First-principles data

wurtzite AlAs in P63mc, (11-20) surface, 12.0 Å film by PW91 -> E_vac − E_CBM 3.88 eV; vs measured: AlAs (zincblende, F-43m): electron affinity 3.5 eV (298 K)
B2 CsBr, (110) surface, 15.0 Å thick layer by PBE -> E_vac − E_CBM 1.19 eV
PtS in P4₂/mmc, #131, (101) surface, 12.1 Å thick layer by PBEsol -> E_vac − E_CBM 4.94 eV
AlN in Fm-3m, (110) surface, 10.0 Å film by LAK -> E_vac − E_CBM 3.16 eV; vs measured: AlN (phase not stated): electron affinity 1.9 eV (clean surface, approximate)
MoS₂, neutral missing sulfur atom in a sheet, with +1.2% equibiaxial in-plane strain applied to a 36-atom cell by LDA -> E_vac − E_CBM 4.98 eV
ZnBeO₂ in I4̄2d, #122, (110) surface, 6.1 Å thick layer by HSE06@PBE -> E_vac − E_CBM 3.28 eV
ordered GeS₀.₅Te₀.₅ in Cm, #8, (010) surface, 12.1 Å thick layer by HSE06 -> E_vac − E_CBM 3.92 eV
GeSc₂SeTe₃ in Imm2, #44, (010) surface, 8.8 Å thick layer by rVV10 -> E_vac − E_CBM 4.21 eV
CaKCO₃F in P6̄m2, #187, (112̄0) surface, 12.9 Å thick layer by r2SCAN -> E_vac − E_CBM 1.33 eV
AlGa₂Sb₃ in Imm2, #44, (100) surface, 4.3 Å thick layer by r2SCAN -> E_vac − E_CBM 3.78 eV
YLu₂N₃ in Immm, #71, (010) surface, 9.6 Å thick layer by HSE06 -> E_vac − E_CBM 2.53 eV
BiSbSe2I2 in P21/m, sheet, 2 layers by HSEsol -> E_vac − E_CBM 4.31 eV